Simulation summary

[r2SCAN] α-Al2O3 (R-3c), F on O's site next to interstitial H, charge -2, atom: Al with 1 H at 1.54 Å, 1 F at 1.83 Å and 3 O at 1.86 to 2.31 Å, 1.3 Å from the defect (remark: leaves out electrons in basins with no nucleus): Bader charge of Al (ground state) = 2.33 e, change in the Bader charge of Al (from the perfect crystal) = -0.18 e
[r2SCAN on r2SCAN+rVV10 geometries] AlN(10-10), with one NH2 on each top Al and one H on each top N, surface Al atom (bonded to 4 N; 2.7 Å below the surface's top heavy atom; one of 6 alike): Bader charge of Al (ground state) = 2.41 e, Bader charge of Al (with the core hole, counting its charge) = 2.72 e